First-principles data

r2SCAN+rVV10 gives HF on the bare cobalt (0001) surface (coverage 1.19 per nm², intact) a d_min(F_ads-Co_surf) of 2.45 Å and a largest Δd(F-H) on adsorption of 0.015 Å.